DFT results

| crystal | symmetry | theory | result |
|---|---|---|---|
| Ga6LaY | P-6m2, #187 | DFT (r2SCAN) | principal component of the electric field gradient at the lanthanum site -1.45 ×10²¹ V/m²; EFG asymmetry parameter η at the La site 0.00; magnitude of CQ(La) 7.21 MHz; highest La NQR frequency 1.55 MHz; principal component of the electric field gradient at the yttrium site -0.86 ×10²¹ V/m²; EFG asymmetry parameter η at the Y site 0.00 |
| AgKO8Re2 | C2/m, #12 | DFT (r2SCAN) | principal component of the electric field gradient at the potassium site -2.18 ×10²¹ V/m²; EFG asymmetry parameter η at the K site 0.54; magnitude of CQ(K) 3.17 MHz; highest K NQR frequency 1.66 MHz; principal component of the electric field gradient at the silver site 7.32 ×10²¹ V/m²; EFG asymmetry parameter η at the Ag site 0.99 |